At the r2SCAN+rVV10 level, the etch step (*O)2SiF2 + HCl(g) + NH3(g) → (*O)SiClF2 + *OH + NH3(g) (HCl breaking the Si-O back bond, with NH3 as the proton's relay; once the site has reacted with 1 HF) on amorphous SiO2 with a surface OH concentration of 4.1 × 10¹⁴ cm⁻² (site: Si, initial bonds: F 1.57 Å, F 1.58 Å, O 1.60 Å, O 1.61 Å, bond broken: 1.61 Å, cell area: 1.45 nm²) (remark: one patch of a glass that a learned potential made; one site of one small amorphous model; the surface is metastable, as it has a lower form) shows a change in supercell dipole along the outward surface normal, from the pre-reaction surface to the post-reaction surface free of gaseous products of -0.08 e Å.
At the r2SCAN+rVV10 level, the etch step (*Si)(*SiH)2SiH + HF(g) + NH3(g) → (*Si)(*SiH)2SiF + H2(g) + NH3(g) (HF replacing H, with NH3 as the proton's relay) on hydrogen-terminated silicon (110) with one Si-H bond per top-layer atom (1.25 nm² surface cell) shows a change in surface-normal dipole per cell at the TS vs. the pre-reaction surface (outward positive) of 0.84 e Å, a Hirshfeld charge of the reacting Si in the TS of 0.13 e, a Hirshfeld charge of the reacting F in the TS of -0.22 e, a Hirshfeld charge of the reacting N in the TS of -0.08 e and a change in supercell dipole along the outward surface normal, from the pre-reaction surface to the post-reaction surface free of gaseous products of -0.10 e Å.